| crystal | space group | case | theory | remark | result |
|---|---|---|---|---|---|
| gas-phase negative ion formation via e⁻ + NbFCl → NbCl⁻ + F | - | - | B2GP-PLYP-D3(BJ)//ωB97X-D3(BJ) | not checked against measurements; a ground state's spin is unsure | thermochemical threshold E_th(0 K) 5.56 eV |
| bare (10-10) surface of wurtzite ZnO | - | ligand transfer O* + SO2Cl2 → O-SO2Cl* + Cl*, which hands Cl to a top Zn atom (originally bonded to 3 O), simulation cell with a 1.34 nm² cross-section parallel to the surface | transition-state theory on RPBE//r²SCAN+rVV10 | not checked against measurements | log10 r (r in s⁻¹ per free site) from the gas phase at 1 Torr, 150 °C -9.1; log10 r (r in s⁻¹ per free site) from the gas phase at 1 Torr, 250 °C -7.2; log10 r (r in s⁻¹ per free site) from the gas phase at 1 Torr, 350 °C -5.9 |
| Al3Sc | Pm-3m | Cl trapped at a vacancy of Al, Cl next to 8 Al and 4 Sc | r2SCAN meta-GGA | - | d_min(Cl-Al) 2.80 Å; d_min(Cl-Sc) 2.88 Å; Cl offset from the closest perfect-lattice Al position (a vacancy) 0.38 Å |
| hydroxylated hexagonal La2O3(0001) surface at a coverage of 10.0 OH nm⁻² | - | surface O atom (bonded to 2 La, and to Hf of the adsorbate; 0.3 Å below the adsorbate-free surface's top heavy atom) beside the adsorbed product of the step O-H* + Hf(NMe2)4 → O-Hf(NMe2)3* + HNMe2, adsorbed at an areal density of 0.83/nm² | PBEsol ΔSCF on r²SCAN+rVV10 geometries | its lab check passed, but had no case like this; one of several forms of this termination; the surface is metastable, as it has a lower form; the substrate's O line converged slowly; the product may have lower forms; a little less sure, as it converged slowly | binding energy offset of the oxygen 1s photoemission peak from the substrate's own peak 0.17 eV |